Computed values

| Crystal | Space group | Case | Method | Remark | Result |
|---|---|---|---|---|---|
| Ga3AlAs3Sb | R3m | neutral Sb-on-As antisite (site 2 of 6), 48-atom cell, from the pure elements | DFT (PBEsol) | - | ΔEf 0.45 eV |
| Bi3Te4 | - | freestanding sheet | r2SCAN meta-GGA | - | E_vac − EF 4.36 eV |
| AuNb2Ta3 | P4/mmm | neutral antisite Nb on the Ta sublattice (Nb_Ta) (next to 4 Au, 4 Nb and 6 Ta), 24-atom supercell | HSE06 hybrid DFT | - | density of states within about 0.4 eV of the Fermi energy 0.788 states/eV per atom |
| Ga2LiCo3 | P4/mmm | - | r2SCAN meta-GGA | doubtful | a-axis length 2.946 Å; length of lattice vector c 7.962 Å; density ρ 7.767 g/cm³; mean nearest-neighbour (NN) spacing 2.445 Å; average bond length from Li to its 8 closest atoms 2.399 Å |
| Pd8AgZn2 | Immm | (001) surface, 11.9 Å film | optB88-vdW | - | E_vac − EF 5.25 eV |
| ZnAu11Ba | C2/m | Au-site In (In_Au) (next to 8 Au and 2 Zn), dopant: In, 9.09% | HSE06 hybrid DFT | - | density of states within about 0.4 eV of the Fermi energy 0.215 states/eV per atom |
| (0001) Ni3Ge2 surface | R-3m | slab thickness = 18.3 Å | HISS | doubtful: it includes the strain energy of another functional's geometry | surface energy 1.54 J m⁻² |
| Sr4Pd4Au4As4Bi3Sb | I4mm | - | r2SCAN meta-GGA | - | average volume per atom 23.8 A^3/atom |
| Zr4N5 | C2/m | - | DFT (PBEsol) | - | density of states within about 0.2 eV of the Fermi energy 0.202 states/eV per atom; modulus of rigidity (Hill average) 124.0 GPa; Young's modulus E in the Hill approximation 313.0 GPa; Poisson's ratio (Voigt–Reuss–Hill average) 0.262; isotropic aggregate VP 7.881 km s⁻¹; polycrystalline transverse sound velocity 4.473 km s⁻¹ |
| Pd7SnSb2 | I4/mmm | neutral Pd interstitial, 30-atom cell, from the pure elements | PET-MAD-S 1.6 (machine-learned potential) | - | ΔEf -0.40 eV |
| (0 1 0) Li3SbNi2O6 surface | C2/m | slab thickness = 8.9 Å | r2SCAN meta-GGA | - | electron affinity χ 3.51 eV |
| ZnCu2SiS4 | Pmn21 | Cu-site Sb (Sb_Cu), substitution level 1/8 | r2SCAN meta-GGA | - | substitutional energy 3.46 eV |